* Zn2BaGe2 in I4/mmm, tetragonal: r2SCAN formation energy -0.44 eV per atom
* ordered CuGa0.5Al0.5O2 in I-4, tetragonal: SevenNet-0 (machine-learned potential) formation energy -1.55 eV per atom
* Ba4Sn2SeS7 in P1: GAM formation energy -1.27 eV per atom
* AuLiF6 in R-3: PBEsol formation energy -1.50 eV per atom